First-principles data

Formula & System & Functional & Remark & Result \\
\hline
bare Rh(111) surface & ordered monolayer of the carboxylic acid C7H6O2 (R-COOH → RCOO* + ½ H2, R = phenyl), 4.02 × 10¹⁴ molecules/cm², 2 per cell & BEEF-vdW on rev-vdW-DF2 geometries & this kind of calculation missed its lab check; such changes were mostly too negative & ΔWF upon coating -1.48 eV \\
bare WC(0001), ending in W & ordered monolayer of the amine C12H27N (R-NH2 → RNH2*, R = dodecyl), 5.47 molecules per nm², 2 per cell & r2SCAN+rVV10 on rev-vdW-DF2 geometries & this kind of calculation missed its lab check; such changes were mostly too negative & ΔWF upon coating -3.22 eV \\
bare TiC(100) & ordered monolayer of the phosphonic acid C12H27O3P (R-PO(OH)2 → RPO3H* + ½ H2, R = dodecyl), 3.57 molecules per nm², 1 per cell & BEEF-vdW on rev-vdW-DF2 geometries & this kind of calculation missed its lab check; such changes were mostly too negative & ΔWF upon coating -0.03 eV \\
unfunctionalized AlN(101̄0) & ordered monolayer of the phosphonic acid C2H7O3P (R-PO(OH)2 → RPO3H* + H*, R = ethyl, H* on a surface anion), 4.32 × 10¹⁴ molecules/cm², 2 per cell & rev-vdW-DF2 & this kind of calculation missed its lab check; such changes were mostly too negative; protons moved, so the layer isn't quite the equation's product; the molecules pull a cation off the surface, and may etch it & work function change upon coating (vacuum level shift, no band bending) -0.70 eV \\
adsorbate-free β-phase Mo₂N(001) & ordered monolayer of the phosphonic acid C4H11O3P (R-PO(OH)2 → RPO3H* + ½ H2, R = butyl), 3.69 × 10¹⁴ molecules/cm², 2 per cell & rev-vdW-DF2 & this kind of calculation missed its lab check; r2SCAN+rVV10's magnetism here may be an artefact; such changes were mostly too negative; protons moved, so the layer isn't quite the equation's product & ΔWF upon coating -1.11 eV \\
unfunctionalized RuO₂(110) & ordered monolayer of the sulfonic acid C6H6O3S (R-SO3H → RSO3* + H*, R = phenyl, H* on a surface anion), 5.1 × 10¹⁴ molecules/cm², 2 per cell & optB88-vdW on rev-vdW-DF2 geometries & this kind of calculation missed its lab check; r2SCAN+rVV10's magnetism here may be an artefact; such changes were mostly too negative; noisy by about 0.05 eV; not every molecule is bonded to the surface; without spin, though the layer may be magnetic & ΔWF upon coating 0.72 eV \\
pristine (110) surface of rutile GeO₂ & ordered monolayer of the phosphonic acid C4H11O3P (R-PO(OH)2 → RPO3H* + H*, R = butyl, H* on a surface anion), 3.74 × 10¹⁴ molecules/cm², 2 per cell & BEEF-vdW on rev-vdW-DF2 geometries & this kind of calculation missed its lab check; sensitive to the slab's thickness; such changes were mostly too negative; a proton has passed between the heads, so the equation gives their average form & work function change upon coating (vacuum level shift, no band bending) -2.16 eV \\
unfunctionalized MgO(100) & ordered monolayer of the thiol C6H6S (R-SH → RS* + H*, R = phenyl, H* on a surface anion), 4.55 × 10¹⁴ molecules/cm², 2 per cell & r2SCAN+rVV10 on rev-vdW-DF2 geometries & this kind of calculation missed its lab check; such changes were mostly too negative; protons moved, so the layer isn't quite the equation's product & work function change upon coating (vacuum level shift, no band bending) 0.50 eV \\